Computed values

With DFT-LDA, we obtain for a neutral Ga-site vacancy (3-fold site) in Ga₃AsN₂ (space group Cmc2₁) (36-atom cell) a net spin moment of the cell of 1 μB and a largest spin moment on one atom of 0.137 μB.